Simulation summary

compound  symmetry  case  functional  energy relative to the unstrained cell [meV/atom]  mean in-plane stress, positive in tension [GPa]
PbSnSeS  Pmm2  +3% biaxial strain in the (100) plane  AM05  12.04  2.322